Simulation summary

Task: estimate the rev-vdW-DF2 result for Fe2PtPdNi2 (space group P4/mmm).
Answer: magnetic moment 1.23 μ_B/atom

Q: What does SevenNet-0 (machine-learned potential) give for Ca5P8 (space group C2/m) (+1% biaxial strain in the (001) plane)?
A: The energy relative to the unstrained structure is 1.225 meV per atom and the direction-averaged in-plane stress σip (positive for tension) is 0.856 GPa.

Task: estimate the DFT-PBEsol result for Lu3TlC (space group Pm-3m).
Answer: mean atomic volume 20.9 Å^3/atom

Task: estimate the DFT-PBEsol result for TaPd6Zn (space group P4/mmm) (at p = 12 GPa) (remark: doubtful).
Answer: electronic DOS in a window of about ±0.2 eV centered on the Fermi energy 0.410 states/eV per atom